barium copper titanium sulfide (BaCu2TiS4) in P2 by r2SCAN+rVV10 => theoretical density 3.90 g/cc, E_hull (compound itself excluded from the hull) 15 meV atom⁻¹, cohesive energy Ec 4.82 eV per atom
strontium lead copper oxide (SrPbCu2O4) in Imm2 by DFT-r2SCAN => spin polarisation of the current along its most favourable direction 1 %, largest altermagnetic band splitting 0.06 eV, mean altermagnetic spin-splitting energy ⟨ΔE⟩ 0.013 eV, energy by which the lowest altermagnetic ordering is favored over its best non-AM competitor 37.1 meV per magnetic atom